DFT results

According to MS1, C5H6N2O5 in P-1 (at 3 GPa) has an effective mass of electrons of 3.38 m₀.